Calculated properties

PBEsol predicts that the band of the symmetric Hf-O stretch of O bonded to two Al and Hf (mixed with the Al-O stretch of O bonded to two Al and Hf; skeletal bend at Al bonded to six O; one mode per cell) at the reacting site after the step O-H* + O-Hf(OH)3* → (O)2Hf(OH)2* + H2O (earlier: HfCl4 binds at O-H and loses Cl as HCl, then H2O replaces the grafted group's Cl with OH, releasing HCl (three times)) on (0001)-oriented α-Al2O3 with a hydroxylated surface (15.3 bridging OH sites/nm²) (1.4 nm² cell) (remark: not checked against measurements; the product may have lower forms) has an IIR per cell (E ⊥ surface) of 31 km/mol.
PBEsol gives the band of the bend of NH bonded to three Hf (the higher in wavenumber of 2 such; one mode per cell) at the reacting site after the step N-H* + HfCl4 → N-HfCl3* + HCl on amine-functionalized monoclinic HfO2(001) (3.8 bridging NH2 per nm², 3.8 bridging OH per nm²) (1.1 nm² cell) (remark: not checked against measurements; the product may have lower forms) an IIR per cell (E ⊥ surface) of 53 km/mol.
PBEsol gives the band of the antisymmetric N-C stretch of CH3 bonded to N (3 modes per cell) at the reacting site after the step O-H* + Hf(NMe2)4 → O-Hf(NMe2)3* + HNMe2 on Si0.5Ge0.5(100), with OH on each dimer's Si and H on its Ge, on alternate sides of the row (1.2 nm² cell) (remark: not checked against measurements; one random arrangement of the alloy; the product may have lower forms) an IIR per cell (E ⊥ surface) of 32 km/mol.
r2SCAN+rVV10 predicts that the band of the B-F stretch of F bonded to B and Mo (one mode per cell) at the reacting site before the step F* + BF2* → BF3 (earlier: BF3 dissociates at its bond to F) on bare Mo(110) (1.1 nm² cell) (remark: not checked against measurements) has an IIR per cell (E ⊥ surface) of 37 km/mol.
PBEsol gives the band of the Si-H stretch of SiH2 bonded to Cl and Ge (the lower in wavenumber of 2 such; one mode per cell) at the reacting site after the step SiH2Cl2(g) → SiH2Cl* + Cl* (at two bonded surface atoms (bare Si and bare Ge)) on otherwise H-passivated (110) surface of Si (1.3 nm² cell) (remark: not checked against measurements; the product may have lower forms) an IIR per cell (E ⊥ surface) of 7.2 km/mol.
PBEsol gives the band of the Si-O stretch of OH bonded to Si (mixed with the motion of the slab's own bonds; bend of OH bonded to Si; the higher in wavenumber of 2 such; 6 modes per cell) at the reacting site after the step Hf-O-H* + ZrCl4 → Hf-O-ZrCl3* + HCl (earlier: HfCl4 binds at O-H and loses Cl as HCl, then H2O replaces the grafted group's Cl with OH, releasing HCl (three times)) on α-cristobalite SiO2(101) surface with 4.9 single silanol groups per nm² (1.6 nm² cell) (remark: not checked against measurements; the product may have lower forms; rough, from few k-points) an IIR per cell (in-plane, x + y) of 300 km/mol.
PBEsol gives the band of the symmetric Ru-Al stretch of Al bonded to eight Al and Ru (mixed with the motion of the slab's own bonds; one mode per cell) at the reacting site after the step RuCp2 → Ru(C5H5)* + C5H5* on Al(111) (clean) (1.1 nm² cell) (remark: not checked against measurements; the product may have lower forms; less sure, as it couples to atoms that were held) an IIR per cell (E ⊥ surface) of 0.3 km/mol.
r2SCAN+rVV10 predicts that the band of the rock of CH3 bonded to N (mixed with the antisymmetric deformation of CH3 bonded to N; the highest in wavenumber of 3 such; 4 modes per cell) at the reacting site after the step Ti(NMe2)4 → Ti(NMe2)3* + NMe2* on Ir(111) (clean) (1.0 nm² cell) (remark: not checked against measurements; the product may have lower forms) has an IIR per cell (E ⊥ surface) of 8.0 km/mol.
PBEsol gives the band of the S-H stretch of weakly hydrogen-bonded SH2 bonded to Zn (the highest in wavenumber of 3 such; one mode per cell) at the reacting site before the step S-H* + SiMe3(NMe2) → S-SiMe3* + HNMe2 on H2S-covered zinc-blende ZnS(110) (one molecule per topmost Zn, degree of dissociation into SH and H equal to 1/3) (1.2 nm² cell) (remark: not checked against measurements; rough, from few k-points) an IIR per cell (in-plane, x + y) of 820 km/mol.
PBEsol predicts that the band of the C-H stretch of CH3 bonded to N (the higher in wavenumber of 2 such; one mode per cell) at the reacting site after the step SiMe3(NMe2) → SiMe3* + NMe2* on clean β-Si3N4(0001) surface (1.5 nm² cell) (remark: not checked against measurements; the product may have lower forms) has an IIR per cell (E ⊥ surface) of 0.1 km/mol.
rev-vdW-DF2 predicts that the band of the O-H stretch of hydrogen-bonded OH bonded to Si (the 3rd highest in wavenumber of 3 such; one mode per cell) at the reacting site after the step O-H* + Hf(NMe2)4 → O-Hf(NMe2)3* + HNMe2 on 4H-SiC(0001) with 1 ML of OH atop the surface Si atoms (1.0 nm² cell) (remark: not checked against measurements; an idealized termination; the product may have lower forms) has an IIR per cell (E ⊥ surface) of 620 km/mol.
PBEsol predicts that the band of the antisymmetric deformation of CH3 bonded to N (the lower in wavenumber of 2 such; 2 modes per cell) at the reacting site before the step SiMe3* → SiMe2* + Me* (earlier: SiMe3(NMe2) dissociates at its bond to NMe2) on bare Ru(0001) (1.0 nm² cell) (remark: not checked against measurements) has an IIR per cell (E ⊥ surface) of 0.0 km/mol.
PBEsol predicts that the band of the antisymmetric C-H stretch of CH3 bonded to N (the lower in wavenumber of 2 such; one mode per cell) at the reacting site after the step Hf(NEtMe)4 → Hf(NEtMe)3* + NEtMe* on p(2×2) buckled-dimer reconstruction of clean Ge(100) (1.3 nm² cell) (remark: not checked against measurements; another conformer than in r2SCAN+rVV10; the product may have lower forms; rough, from few k-points) has an IIR per cell (in-plane, x + y) of 43 km/mol.
PBEsol gives the band of the antisymmetric Si-O stretch of O bonded to C and Si (mixed with the O-C stretch of CH2 bonded to C and O; skeletal bend at Si bonded to four O; one mode per cell) at the reacting site after the step O-H* + Si(OEt)4 → O-Si(OEt)3* + EtOH on amorphous InGaZnO4 with 6.9 OH per nm² (1.2 nm² cell) (remark: not checked against measurements; one small patch, and a learned potential made the glass; the product may have lower forms) an IIR per cell (E ⊥ surface) of 0.0 km/mol.
rev-vdW-DF2 predicts that the band of the Ru-O stretch of O bonded to Ru (one mode per cell) at the reacting site after the step RuO4 → RuO3* + O* on bare Pt(111) (1.1 nm² cell) (remark: not checked against measurements; the product may have lower forms) has an IIR per cell (E ⊥ surface) of 62 km/mol.
PBEsol gives the band of the Hf-Cl stretch of Cl bonded to Hf (mixed with the Hf-O stretch of O bonded to Hf and three Zr; one mode per cell) at the reacting site after the step O-H* + O-HfCl3* → (O)2HfCl2* + HCl (earlier: HfCl4 binds at O-H and loses Cl as HCl) on hydroxylated monoclinic ZrO2(-111) slab carrying 4.5 bridging OH groups per square nanometer (1.3 nm² cell) (remark: not checked against measurements; the product may have lower forms; less sure, as it couples to atoms that were held; rough, from few k-points) an IIR per cell (in-plane, x + y) of 6.0 km/mol.
r2SCAN+rVV10 predicts that the band of the bend of CH bonded to two C and two Ta (mixed with the C-C stretch of CH bonded to two C and two Ta; the 6th highest in wavenumber of 9 such; 3 modes per cell) at the reacting site after the step RuCp2 → Ru(C5H5)* + C5H5* on Ta(110) (clean) (1.2 nm² cell) (remark: not checked against measurements; the product may have lower forms) has an IIR per cell (E ⊥ surface) of 3.0 km/mol.
rev-vdW-DF2 gives the band of the O-H stretch of hydrogen-bonded OH bonded to two La and Mo (one mode per cell) at the reacting site after the step O-H* + MoO2Cl2 → O-MoO2Cl* + HCl on hydroxylated hexagonal La2O3(0001), with 10.0 OH per nm² (1.2 nm² cell) (remark: not checked against measurements; one of several forms of this termination; the product may have lower forms) an IIR per cell (E ⊥ surface) of 0.0 km/mol.
rev-vdW-DF2 predicts that the band of the N-H stretch of weakly hydrogen-bonded NH bonded to three Ga (one mode per cell) at the reacting site after the step N-H* + HfCl4 → N-HfCl3* + HCl on GaN(10-10), with one NH2 on each top Ga and one H on each top N (1.0 nm² cell) (remark: not checked against measurements; the product may have lower forms) has an IIR per cell (E ⊥ surface) of 30 km/mol.